Measurements on BaO (Fm-3m) find an ionisation energy of 5 eV (photoemission threshold). A (11-20) slab of B8 BaO (7.5 Å thick film) was studied in SCAN+rVV10, where its ionization energy equals 2.0 eV.
Calcium on the ruthenium site (Ca_{Ru}) in orthorhombic RuB2 (1 out of 8) was studied in HSE06 hybrid DFT, where its substitution energy equals 5.4 eV.
Ti2Ta5 (space group I4/mmm) was studied in EAM (force field) (remark: without LO-TO splitting), where its highest zone-center phonon equals 245 cm⁻¹.
Within EAM (force field), Pt4NiAg (space group P4/mmm) is found to have a bulk modulus of 196 GPa.
Within r2SCAN meta-GGA, a (001) slab of CaPtGe (space group P21/c) (10.5 Å thick film) is found to have a mean distance to the nearest neighbour of 2.583 Å, a distance between the film's outermost nuclei of 9.244 Å and a shortest distance between two atoms of 2.384 Å.
Within GGA-PBEsol, AgZn2AlSe4 (space group Fmm2) is found to have a volume of 23 Å³ per atom.
Vanadium on the indium site in A15 Nb3In (12.5% V substitution) was studied in HISS, where its density of states within about 0.4 eV of the Fermi level equals 0.857 states/eV per atom.
Within WC, Pb8Mg2TeS5Se4 (space group Amm2) (remark: doubtful: it includes the strain energy of another functional's geometry) is found to have a formation energy of -0.7 eV per atom.
Within r2SCAN meta-GGA, a film with its surfaces parallel to the (110) planes of YAlSi (approximately 7 Å thick, indexed in the ordered unit cell, with Cd on the outermost Al sites) is found to have a density of states within about 0.2 eV of the Fermi level of 0.503 states/eV per atom.
Within HISS, neutral antisite zinc on the gallium sublattice (Zn_{Ga}) (site 3 of 3) in Ba2ZnGa4Ge3 (space group P-4m2) (cell size N_atoms = 30) is found to have a density of states within about 0.4 eV of the Fermi level of 0.236 states/eV per atom.
Within DFT-LDA, germanium on the aluminum site (Ge_{Al}) (site 3 of 5) in Sr2MgAl7 (space group P-4m2) (1 out of 28) is found to have a density of states within about 0.4 eV of the Fermi level of 0.290 states/eV per atom.
Within r2SCAN meta-GGA, Al substituting for Pt in Sc4RhPt2Pd (space group R-3m) (1 in 8) is found to have a density of states within about 0.4 eV of the Fermi level of 0.546 states/eV per atom.
Within optB88-vdW, a neutral strontium-site vacancy (V_{Sr}) (site 1 of 7) in ordered Ba0.0625Sr0.9375 (space group P4/mmm) (32-atom supercell, Sr-rich conditions) (remark: doubtful: it includes the strain energy of another functional's geometry) is found to have a formation energy of 1.1 eV.
Within revPBE0, Sn2Ge2SeTe3 (space group Cm) (remark: doubtful) is found to have an onset of strong absorption (10 per μm) of 1.395 eV, a reflectance at 589 nm of 67.93 %, a refractive index at 589 nm of 8.794, an extinction coefficient at 589 nm of 3.711, a refractive index at 193 nm of 1.230 and an extinction coefficient at 193 nm of 1.983.
Within HSE03, the (010) surface of InGa2BAs4 (space group Cm) (5.9 Å film) is found to have a calculated smallest direct gap of 0.628 eV.
Within GAM, a (11-20) slab of Ca4Ag2ZnGa (space group R-3m) (12.8 Å thick film) is found to have a work function of 3.0 eV.